First-principles data

Crystal  Space group  Case  Theory  ΔE_f [eV]
Cd4SSe2Te  Pm  neutral Te-on-Se antisite (site 2 of 2), under -1% of biaxial strain in the (001) plane (on the ordered crystal's own axes), 32-atom cell, from the pure elements  DFT (PBEsol)  0.52